First-principles data

With r2SCAN molecular dynamics, we obtain for the recoil ejection of Cl from the surface of Si(100)(2×1) with H–Si–Si–H dimers after taking up 0.8 × 10¹⁴ HCl/cm² (1.18 nm² slab at 0 K, outermost Cl with 1 bond to substrate Si, launched at 5.014 eV along the outward normal, single run) a rise of the Cl (at 10.17 fs) of 0.51 Å, a rise of the Cl (at 22.44 fs) of 1.04 Å, a rise of the Cl (at 35.64 fs) of 1.51 Å, a rise of the Cl (at 53.24 fs) of 2.00 Å and a rise of the Cl (at 77.44 fs) of 2.54 Å.